Formula, System, Functional, Remark, Result
additional copper atom in the amorphous Nb2O5 matrix, electron chemical potential at midgap, r2SCAN+rVV10 on r2SCAN geometries, not checked against measurements; a learned potential made the glass, most stable charge state 2 e
surface reaction SiN(CH3)2* → N(CH3)2* + Si* on the Si-terminated Mo3Si(110) surface, -, RPBE//rev-vdW-DF2, -, activation barrier from the adsorbed reactant 0.14 eV